Calculated properties

compound  space group  case  theory  result
γ-molybdenum monocarbide  P-6m2, no. 187  Zr_{Mo}, 1/18 substitution  r2SCAN+rVV10  ΔE_sub 0.74 eV
Y2Ag2Te3Se  P-3m1, no. 164  -  MACE-MPA-0 (machine-learned potential)  modulus of rigidity (Hill average) 17.71 GPa; Young's modulus E in the Hill approximation 47.35 GPa; elastic tensor component C11 79.08 GPa; elastic tensor component C12 37.09 GPa; elastic tensor component C13 30.01 GPa; elastic tensor component C33 84.01 GPa
Sc2GaSn3  I4_1/amd, no. 141  (001) slab, t_film = 7.5 Å  DFT-PBEsol  average DOS within approximately ±0.2 eV of the Fermi level 0.769 states/eV per atom
Cd6Zn4Se2Te5S3  Pm, no. 6  -  DFT-PBEsol  enthalpy of formation -0.46 eV/atom
Ti5Co7  P-3m1, no. 164  -  PBEsol+DMFT  maximum dynamically screened moment of a d shell in the paramagnetic state 0.361 μ_B; largest instantaneous d-electron local moment 1.643 μ_B; quasiparticle mass enhancement 1.384
HfPt2S3Se3  -  Te_{S} (site 2 of 3) in a sheet, 1/9 substitution  DFT (r2SCAN)  CBM depth below vacuum 4.61 eV
CaWO4  C2/c  Re substituting for W, 1 in 4  r2SCAN+rVV10  M_tot per cell 1 μ_B
Sc2In3GaN6  Pm, no. 6  -  DFT (r2SCAN)  lattice parameter a 5.580 angstrom; cell parameter along the b axis 3.205 angstrom; cell parameter along the c axis 7.857 angstrom
β-cobalt monoaluminide  -  As_{Al}, 1/16 substitution  mBEEF  average DOS within approximately ±0.4 eV of the Fermi level 0.390 states/eV per atom; spin polarization around the Fermi energy 54.41 %; M_tot per cell 5.138 μ_B; maximum site-projected spin moment 0.443 μ_B
Sc3Hf2ZrRu3Ir3  Imm2, no. 44  -  DFT (r2SCAN)  bulk elastic modulus 192 GPa
Rb4K8SbAsBi2  Imm2, no. 44  -  hybrid DFT (HSE06)  average distance between As and its 11 nearest neighbours 3.791 angstrom
Ta3Nb2VC6  C2/m, no. 12  (010) slab, t_film = 14.0 Å  r2SCAN+SOC  average DOS within approximately ±0.2 eV of the Fermi level 0.432 states/eV per atom
MgCu2O3  Pmmn  C substituting for O (4-fold site), 1 in 24  hybrid DFT (HSE06)  average DOS within approximately ±0.4 eV of the Fermi level 0.198 states/eV per atom
Cs2GeCl4Br2  I4/mmm, no. 139  (100) slab, t_film = 11.1 Å  DFT-PBEsol  calculated minimum vertical band gap 1.649 eV
NaPdPS4  Fmmm, no. 69  -  TASK  calculated maximum bandgap in the neighbourhood of the Fermi energy 1.552 eV; calculated occupied-unoccupied gap 1.552 eV
Pd4Cu3In2  C2/m  neutral Cu-on-In antisite, 36-atom cell  DFT (r2SCAN)  mean outward relaxation of the nearest neighbours around the defect -0.070 angstrom; max. displacement of host atoms 0.121 angstrom